First-principles data

Zr3Cu2AlN (space group Fd-3m, #227) was studied in PBEsol, where its density ρ equals 6.99 g cm⁻³, its E_hull (compound itself excluded from the hull) equals -33 meV per atom and its D(E_F) equals 0.92 per eV per atom.